Calculated properties

OFR2 run on AgCuPt3W (space group #139) (remark: doubtful: it includes the strain energy of another functional's geometry) finished: mixing enthalpy with respect to P4/mmm WPt3Cu2 and P4/mmm WPt3Ag2 = 31.96 meV per atom